[optB88-vdW//rev-vdW-DF2] reaction RuCp2* → Ru(cyclo[CCHCHCHCH])(Cp)* + H* on Ru(0001) (remark: this method puts whole depositions too far uphill): energy change of the surface reaction, each species adsorbed on its own = -2.38 eV
[r2SCAN+rVV10//rev-vdW-DF2] AlCl_ads + H_ads → Al_ads + HCl_ads on the (321) surface of molybdenum (remark: this method puts whole depositions too far uphill): energy change of the surface reaction, each species adsorbed on its own = 2.51 eV
[RPBE//rev-vdW-DF2] reaction ScCp2Cl* → ScCpCl* + (Cp)* on Al/Sc-terminated Al3Sc(111) (remark: this method puts whole depositions too far uphill): energy change of the surface reaction, each species adsorbed on its own = -0.57 eV
[RPBE//rev-vdW-DF2] elementary step H2(ads) + F(ads) → HF(ads) + H(ads) on Rh(111) (remark: not checked against measurements): energy change of the surface reaction, each species adsorbed on its own = -0.66 eV